First-principles data

Within r²SCAN, the (001) surface of Zn2SnS4 (I-4) is found to have a surface energy γ of 0.56 J/m^2. Within r2SCAN+rVV10, a (130)-oriented orthorhombic BaMnS2 surface (#62) is found to have a surface energy γ of 0.65 J/m^2. The (11-20) surface of Y3PdAl3Si2 (P-62m) was studied in r²SCAN, where its surface energy γ equals 1.32 J/m^2. Within r²SCAN, a (010)-oriented orthorhombic SrGa2Te4 surface (#66) is found to have a surface energy γ of 0.33 J/m^2.